First-principles data

CaZn$_{2}$Br$_{6}$·6H$_{2}$O [C2/m, #12]; r2SCAN+rVV10; calculated least direct gap: 4.25 eV
C$_{11}$H$_{13}$NO$_{3}$ [P-1, #2]; HSE06; calculated least direct gap: 3.97 eV; calculated band gap with spin-orbit coupling: 3.97 eV
La$_{3}$O$_{3}$Cl [R-3, #148]; HSE06; calculated least direct gap: 1.17 eV
orthorhombic GdTiO$_{3}$; HSE06; calculated least direct gap: 2.10 eV